Calculated properties

compound, space group, method, result
RbRh(SO₄)₂, C2/m, r²SCAN, mh* along b 1.3 m_e; hole effective mass at 2° from the c axis 13 m_e
KEr2CuSe4, Cmcm, r²SCAN, compression modulus 51 GPa